First-principles data

[r2SCAN meta-GGA] BiRu2O6 (bismuth ruthenium oxide) (space group P-31m, trigonal), (10-11) face: surface energy per unit area = 0.83 J/m²
[r2SCAN meta-GGA] MgPt2Si2 (space group P21/m), (100) surface: surface energy per unit area = 0.84 J/m²
[r2SCAN meta-GGA] HfMoSi (hafnium molybdenum silicide) (space group Pnma, orthorhombic), (1 1 2) face: surface energy per unit area = 2.45 J/m²
[r²SCAN+rVV10] As2Se2S (space group C2/m, monoclinic), (4 0 -1) face: surface energy per unit area = 0.27 J/m²
[r²SCAN+rVV10] Cu7S4 (copper sulfide) (space group Pnma, orthorhombic), (0 1 0) face: surface energy per unit area = 0.62 J/m²
[r2SCAN meta-GGA] HfCu4Si2 (hafnium copper silicide) (space group P42/mnm, tetragonal), (0 0 1) face: surface energy per unit area = 1.83 J/m²
[r2SCAN meta-GGA] Mn-Ga compound Mn2Ga3 (space group P4/m, tetragonal), (1 2 1) face: surface energy per unit area = 0.89 J/m²
[r²SCAN+rVV10] Ca3Bi2O (calcium bismuth oxide) (space group Cmcm, orthorhombic), (1 3 0) face: surface energy per unit area = 0.70 J/m²
[r2SCAN meta-GGA] Ba3In2O6 (space group I4/mmm), (101) surface: surface energy per unit area = 0.77 J/m²
[r2SCAN meta-GGA] Fe-Ni compound Fe4Ni (space group I4/m, tetragonal), (1 2 1) face: surface energy per unit area = 2.40 J/m²
[r²SCAN+rVV10] Mg-Co-Ni compound MgCoNi (space group Amm2, orthorhombic), (0 0 1) face: surface energy per unit area = 1.85 J/m²
[DFT (PBEsol)] Y2O2(O2) (space group C2/m, monoclinic), (0 0 1) face: surface energy per unit area = 1.02 J/m²
[r2SCAN meta-GGA] Y-Al compound YAl (space group Pm-3m, cubic), (1 1 1) face: surface energy per unit area = 1.28 J/m²
[r2SCAN meta-GGA] Co2Ge (space group Pnma), (210) surface: surface energy per unit area = 1.41 J/m²
[r²SCAN+rVV10] Cs2MoI6 (cesium molybdenum iodide) (space group Fm-3m, cubic), (1 1 0) face: surface energy per unit area = 0.19 J/m²
[r2SCAN meta-GGA] titanium monoboride (TiB) (space group Pnma, orthorhombic), (2 0 1) face: surface energy per unit area = 3.28 J/m²
[r2SCAN meta-GGA] brownmillerite Sr2In2O5 (space group Ima2), (010) surface: surface energy per unit area = 1.13 J/m²
[r2SCAN meta-GGA] MgAl2SnN4 (magnesium aluminum tin nitride) (space group I-42m, tetragonal), (1 0 2) face: surface energy per unit area = 2.11 J/m²
[r2SCAN meta-GGA] BeSiAsP (space group Cc, monoclinic), (0 1 0) face: surface energy per unit area = 1.09 J/m²
[r2SCAN meta-GGA] Ca2BiO2(AsO4) (space group Cmc21), (130) surface: surface energy per unit area = 0.62 J/m²
[r2SCAN meta-GGA] Sc2Mn12GaGe11 (scandium manganese gallium germanide) (space group P-6m2, hexagonal), (10-11) face: surface energy per unit area = 1.49 J/m²
[DFT (PBEsol)] Pd4InSi (palladium indium silicide) (space group Pnma, orthorhombic), (1 0 0) face: surface energy per unit area = 1.53 J/m²
[r2SCAN meta-GGA] CuRuO4 (copper ruthenium oxide) (space group Pnc2, orthorhombic), (1 1 2) face: surface energy per unit area = 0.87 J/m²
[r2SCAN meta-GGA] MgBeSi2P4 (space group I-4, tetragonal), (1 0 2) face: surface energy per unit area = 0.98 J/m²